Computed values

Task: estimate the WC result for NiCo$_4$ in Immm, orthorhombic (biaxial ε$_∥$ = +2.4%, (100) plane).
Answer: calculated band gap 0.00 eV

Task: estimate the GGA-PBEsol result for Co$_2$TaB$_4$ in Immm, orthorhombic.
Answer: volume 8.3 Å³ per atom

Task: estimate the r²SCAN result for CuKH$_2$ in I$\bar{4}$2d, tetragonal.
Answer: energy of formation -0.15 eV per atom

Q: What does rMS-RPBEl give for Sr$_4$SbCl$_5$ in Immm, orthorhombic (lattice parameters set to Ba$_4$SbCl$_5$ values)?
A: The calculated smallest direct gap is 2.330 eV.

Task: estimate the GGA-PBEsol result for CaZn2Al in R-3m.
Answer: energy of formation -0.19 eV per atom

Q: What does LAK give for ordered CdS$_{0.5}$Se$_{0.25}$Te$_{0.25}$ in P4mm, tetragonal?
A: The density of states within about 0.2 eV of the Fermi level is 0.086 states/eV per atom.

Q: What does GGA-PBEsol give for Ga$_2$Cr in P6/mmm, hexagonal?
A: The volume is 14.5 Å³ per atom.

Q: What does GGA-PBEsol give for Au$_3$SF$_2$ in Immm, orthorhombic?
A: The volume is 16.8 Å³ per atom.

Task: estimate the MACE-MPA-0 (machine-learned potential) result for WAl$_6$O$_{12}$ in R$\bar{3}$, rhombohedral.
Answer: shear modulus (Hill average) 105.4 GPa, Young's modulus (Hill average) 271.0 GPa, elastic constant C11 345.2 GPa, elastic constant C12 119.8 GPa, elastic constant C13 160.3 GPa and elastic constant C33 330.5 GPa

Q: What does r²SCAN give for Al$_4$Ag$_3$CuTa$_4$ in P2/m, monoclinic?
A: The energy of formation is -0.08 eV per atom.

Q: What does mBEEF give for Cu2In4SbAsTe4 in C222?
A: The energy of formation is -0.32 eV per atom.

Q: What does HSE give for Sn$_2$Ir$_2$Al in P$\bar{3}$m1, trigonal?
A: The energy of formation is -0.52 eV per atom.